Simulation summary

With DFT (PBE), we obtain for ordered Sn0.5Si0.5O2 [Cmmm] (on the lattice of GeSiO4) a calculated minimum direct band gap of 3.269 eV.